Simulation summary

## subsurface carbon occupying an interstitial position in Ta(110), most stable subsurface site at depths of 2.15 to 4.3 Å, 1.6 C per nm²
RPBE on rescaled rev-vdW-DF2 geometries results
remark: the same calculation in rev-vdW-DF2 missed its lab check on pure metals
reaction energy for CH₄(g) → C(absorbed) + 2 H₂(g) (negative if exothermic): 0.40 eV
energy relative to the C adatom: 0.10 eV